Simulation summary

- dried amorphous SiO2, with strained, exposed Si and 1.4 free OH per nm², surface Si atom (bonded to 3 O, and to N of the adsorbate; 1.4 Å below the adsorbate-free surface's top heavy atom) beside reacted ZrCp(NMe2)3 (split into C9H17N2Zr (on O) and C2H6N (on Si)), coverage 0.69 per nm²: r2SCAN on r2SCAN+rVV10 geometries (remark: one small patch, and a learned potential made the glass; the surface is metastable, as it has a lower form; other products may be lower) Si Bader charge (ground state) 3.20 e, Bader charge on Si in the core-hole state, including the charge of the hole 3.39 e
- Mg at the Ir Σ11 (113) symmetric tilt GB with [1-10] tilt axis (fcc), solute concentration at the boundary of 1 atom/0.86 nm²: PBEsol (remark: only its sign in r2SCAN was checked against measurements) free-surface minus interface segregation energy per solute atom (Rice-Wang, negative = embrittling), with the most stable site on either fracture surface -1.35 eV
- NH3* + I* → NH2* + HI* on NiSi(111) (Ni/Si termination): r2SCAN+rVV10//rev-vdW-DF2 (remark: not checked against measurements) reaction energy at infinite separation of the adsorbed species 1.59 eV
- gaseous Fe(chd)(CO), name: carbonyl(1,3-cyclohexadiene)iron: ωB97M-V//ωB97X-D3(BJ) (remark: not checked against measurements; spin-contaminated) adiabatic ionization energy 5.93 eV
- molybdenum (Mo) [Im-3m], nickel diffusion via vacancies, occupying the Mo lattice site, associated with a missing Mo atom: r²SCAN nickel Bader net charge in the minimum-energy state -0.48 e, magnetic moment of the nickel atom in the minimum-energy configuration 0.0 Bohr magnetons, defect relaxation volume in the ground state -10.3 Å³, shortest Ni–Mo interatomic distance in the most stable configuration 2.71 Å
- a-Si3N4 with 4.3 F/nm² and 4.3 NH/nm², reaction N-H* + HfCp(NMe2)3 → N-Hf(C5H5)(NMe2)2* + HNMe2 (HfCp(NMe2)3 = (cyclopentadienyl)tris(dimethylamido)hafnium), surface cell area 1.16 nm²: ωB97M-V//r2SCAN+rVV10 (remark: not checked against measurements; its edge-sharing tetrahedra may be unusually reactive; one patch of a glass that a learned potential made; the slab has a lower form) reaction energy from the separated reactants to the separated products, with the surface annealed -1.05 eV
- N occupying the oxygen site in a-InGaZnO4, site-averaged, EF at the CBM, relative to ½N2 and ½O2: HSE06 (relaxed in HSE06) (remark: a learned potential made the glass; not checked against measurements, and a related check on crystals missed) E^f (q = +1) 5.75 eV, E^f (q = 0) 4.71 eV, E^f (q = -1) 3.84 eV
- initially bare Pd(111), after adsorbing 1.3 H per nm², 0.79 nm² cell: r2SCAN+rVV10 (remark: its electronic state is in doubt; r2SCAN+rVV10's magnetism here may be an artefact) average net Bader charge of H adatoms in fcc hollows, each bound to 3 Pd -0.11 e, mean bonded H–Pd interatomic distance for added hydrogen occupying an fcc hollow and attached to 3 Pd 1.797 Å
- the gas-phase reaction Si(CH3)3(OCH3) + Si(OH)3(Si(OH)3) → Si(CH3)3(Si(OH)3) + Si(OH)3(OCH3), second reactant: a molecular model of an oxygen vacancy, which is an Si-Si bond; surface modeled: silica: r2SCAN-D4//ωB97X-D3(BJ) (remark: not checked against measurements) activation enthalpy at 298 K relative to the separated reactants on the singlet surface 132.8 kJ/mol
- Ca-substituted wurtzite ZnO (16.7% cation-site substitution), fully relaxed Zn40Ca8O48 supercell, one special quasi-random structure: r²SCAN (remark: not checked against measurements) stiffened longitudinal acoustic velocity along c 6.03 km/s
- Al self-diffusion along the coincidence interface of Al(111) with N-terminated TiN(111), matched at 13:12 surface cells, rotated by 16.1°, TiN strained by -1.7% and -1.7%: PBEsol (remark: the same calculation in r2SCAN missed its lab check; an idealized interface; may depend on the cell's width; the clean interface may be only metastable) Al SIA migration energy along [-101] 0.14 eV, Al SIA migration energy along [1-21] 0.14 eV
- activated complex in the gas-phase reaction between WCl5 and cyclic CH2SiH2CH2SiH2 yielding W(CH2SiH2CH2SiH2Cl)Cl4, doublet path; second reactant: a molecular model of a carbosilane ring of two Si; surface modeled: a low-k organosilicate: ωB97X-V r_W–Cl (breaking bond) 2.35 Å, Mayer bond order (MBO) of the W–Cl bond being broken 0.95, r_Si–C (breaking bond) 2.24 Å, Mayer bond order (MBO) of the Si–C bond being broken 0.52, interatomic distance R(W-C) of the incipient bond 2.27 Å, Mayer bond order of the forming W-C bond 0.69
- gaseous i-C3F7I, name: heptafluoro-2-iodopropane: r2SCAN-D4//ωB97X-D3(BJ) adiabatic ionization energy 10.06 eV
- bixbyite In2O3 [Ia-3], C on O's site next to interstitial H, charge -1, C1 symmetry: HSE06 at r2SCAN's lattice H-C bond distance at the defect site 1.095 Å
- adsorbate-free Ta(110) surface, ordered monolayer of the thiol C4H10S (R-SH → RS* + ½ H2, R = butyl), coverage 5.21 molecules nm⁻², 2 per surface cell: optB88-vdW on rev-vdW-DF2 geometries (remark: not checked against measurements; noisy by about 0.05 eV) substrate work function before coating 4.99 eV
- hydroxylated monoclinic ZrO2(-111), with 4.5 bridging OH per nm², C atom (bonded to 2 H, O and C) of intact adsorbed EtOH, coverage 0.75 per nm²: r2SCAN+rVV10 (remark: a bond of the surface opens) minimum C–H bond length 1.09 Å, maximum bond distance r_max(C–H) 1.10 Å, carbon–oxygen bond length 1.44 Å, interatomic distance between bonded C atoms 1.51 Å, Δz above the uppermost heavy atom of the adsorbate-free surface 1.3 Å
- a Si dangling bond (backed by two Si and one O) near the interface of Al2O3 on Si(001), 0.6 Å into the Si from interface 1, the upper (001) face of Si against Al2O3, total charge 0, reaction: Si-H + H′2 → Si-H′ + HH′: RPBE (remark: one path at one site in one model; the same calculation in HSE06 missed its lab check) ΔEIS relative to a lone neutral passivated DB and H2 gas 0.48 eV, ETS − [E(neutral passivated site) + E(H2, gas)] 2.45 eV, EFS relative to isolated neutral passivated site + H2(g) 0.48 eV
- dissociation of adsorbed SiHF3 into adsorbed SiF3 and adsorbed H on the Si-terminated (021) surface of C49-TiSi2 (indexed with a < c < b): r2SCAN+rVV10//rev-vdW-DF2 (remark: not checked against measurements) reaction energy at infinite separation of the adsorbed species -0.95 eV
- Si-terminated fluorite CoSi2(111) with 6.8 N atoms per nm², deposited at random and annealed, mean of 2 samples, cut with its top layer 0.77 Å above the next (Co) layer, 147 Å² surface cell: r²SCAN (remark: not checked against measurements; some of the deposited atoms didn't stay) k∥-conserving fraction of electron reflection 0.44, probability of electron reflection into another band 0.54
- hydroxylated MgO(111) at a bridging OH density of 13.1 nm⁻², reaction O-H* + Hf(NMe2)4 → O-Hf(NMe2)3* + HNMe2 (first ligand exchange), 0.91 nm² supercell: ωB97M-V//r2SCAN+rVV10 (remark: not checked against measurements; includes a rearrangement after desorption) desorption energy of the volatile product -0.06 eV
- intact O2 molecule in the interstitial space of amorphous In–Ga–Zn oxide (In/Ga/Zn = 1/1/2), site by a void, relaxed structure for q = 0: triplet O2, zero metal coordination on each O: HSE06 (relaxed in HSE06) (remark: a learned potential made the glass; not checked against measurements, and a related check on crystals missed; one site in one model) (0/-2) defect level below the bottom of the conduction band 0.61 eV, (0/-1) defect level below the bottom of the conduction band 1.00 eV, (-1/-2) defect level below the bottom of the conduction band 0.22 eV
- regular Ga–O bond near the interface between amorphous InGa3Zn2O8 and amorphous Al2O3 on top of it, 1.3 Å into the amorphous Al2O3 from interface 1, total charge 0, reaction: among the atoms of Ga-O + H2, a step that breaks H-H and forms O-H and Al-H: r2SCAN+rVV10 (remark: one path at one site in one model; not checked against measurements) ΔE = E_final − E_initial 0.92 eV
- vapor-phase InF(NH2)2 splitting into neutral InF(NH2) and NH2 fragments: ωB97M-V//ωB97X-D3(BJ) (remark: not checked against measurements) BDE(0 K) 3.00 eV
- perovskite SrTiO3 with 2 La substituting for Sr and 1 Sr vacancy per 4 formula units, lowest arrangement found, stress-free, space group Amm2: r2SCAN+rVV10 (remark: not checked against measurements) maximum displacement d_max of O from its ideal site 0.34 Å
- non-crystalline In–Ga–Zn oxide with [In]:[Ga]:[Zn] = 2:2:1, O atom (bonded to 2 In and 2 Ga at 1.95 to 2.42 Å), defect-free, melt-quenched sample 5: r²SCAN (remark: such values missed their lab check; a learned potential made the glass) ¹⁷O QCC (C_Q) -2.05 MHz, asymmetry parameter of the nuclear quadrupole interaction 0.46
- amorphous oxide of indium, gallium and magnesium, metal atomic ratio 1:1:1: r²SCAN (remark: a learned potential made the glass; not checked against measurements) mean d_In-O (bond length) 2.179 Å, mean d_Ga-O (bond length) 1.889 Å, mean d_Mg-O (bond length) 2.083 Å, In coordination number (average) 5.41, Ga coordination number (average) 4.33, Mg coordination number (average) 4.97
- dissociative ionization of gaseous AlH(SiH3) by electron impact to give AlH + SiH3⁺ + 2 e⁻: B2GP-PLYP-D3(BJ)//ωB97X-D3(BJ) (remark: not checked against measurements) thermodynamic energy threshold E_thr at 0 K 9.57 eV
- monoclinic (P21/c) HfO2 with La on 12.5% of the cation sites and Ta on 12.5% of the cation sites, stress-free, one quasi-random Hf24La4Ta4O64 cell: r²SCAN (remark: not checked against measurements) pseudocubic lattice parameter, shortest axis 5.174 Å, intermediate pseudo-cubic cell parameter 5.256 Å, longest pseudocubic lattice constant 5.339 Å
- 4H-SiC [P63mc], B on C's site next to B on C's site, 4H polytype, charge -1, spin 1/2, on the quasi-cubic site of C and the quasi-cubic site of C, about Cs symmetry, nucleus: Si with 3 C at 1.88 to 1.91 Å and 1 B at 1.96 Å, 1.96 Å from the atom with the most spin, mean of 2 alike: HSE06 (remark: the isotropic part lacks core polarization) smallest-magnitude principal value of the ²⁹Si hyperfine tensor -43.5 MHz, intermediate-magnitude principal value of the ²⁹Si hyperfine tensor -45.7 MHz, ²⁹Si A-tensor eigenvalue of greatest magnitude -81.0 MHz
- wurtzite GaN [P63mc], B on Ga's site next to P on N's site, charge 0, atom: P with 1 B at 1.96 Å and 3 Ga at 2.23 Å, part of the defect: PBEsol ΔSCF on r2SCAN geometries (remark: such values missed their lab check, which had only other elements) P 2p XPS chemical shift vs. P on the Ga site (q = +2) -5.61 eV
- isolated Mo adatom on Ru(0001) covered with 0.25 ML of Cl: transition-state theory on PBEsol with r2SCAN+rVV10's prefactor (remark: not checked against measurements; it has partly or wholly broken a bond of the surface; probably depends on the cell's size; the added element's arrangement is assumed) adatom hop rate per path along the easy diffusion direction at 25 °C 9.4e-06 s⁻¹, adatom hop rate per path along the easy diffusion direction at 100 °C 0.034 s⁻¹, adatom hop rate per path along the easy diffusion direction at 250 °C 400 s⁻¹, adatom hop rate per path along the easy diffusion direction at 400 °C 70000 s⁻¹
- Rh(CH2CHCH2)3 on the (111) surface of rhodium precovered with 1.9 CH2CHCH2 species per nm², supercell area of 1.57 nm²: RPBE//rev-vdW-DF2 (remark: the same calculation in rev-vdW-DF2 missed its lab check on clean surfaces; it may split as it lands; it binds differently on the clean surface) change in adsorption energy relative to the clean surface (positive = weaker binding) 0.26 eV